Calculated properties

## cleavage of Si₂H₆* into SiH₃SiH₂* + H* on a tetragonal MoSi₂(112) slab terminated by Si and pre-covered by 9.7 CO per nm², 1.24 nm² cell
harmonic transition-state theory on optB88-vdW//rev-vdW-DF2 results
remark: the same calculation in rev-vdW-DF2 missed its lab check on clean surfaces' barriers; the surface itself rearranges; the layer has a lower arrangement that the search missed; the layer rearranges into a higher form than its reference, and a lower one may exist; may include a further rebuilding of the surface; a lower path may have been missed
log10 of the forward rate constant in s⁻¹ (200 °C): -14.5
log10 of the forward rate constant in s⁻¹ (300 °C): -9.9
log10 of the forward rate constant in s⁻¹ (400 °C): -6.7